crystal  symmetry  functional  result
CoSc2O4  Fd-3m  DFT-HSE06  calculated least direct gap 4.79 eV
AgBi3O6  P2/m, no. 10  DFT-r2SCAN  elastic constant (C11) 108 GPa; elastic constant (C12) 71.8 GPa; elastic constant (C13) 59.2 GPa; elastic constant (C22) 235 GPa; elastic constant (C23) 50.8 GPa; elastic constant (C33) 146 GPa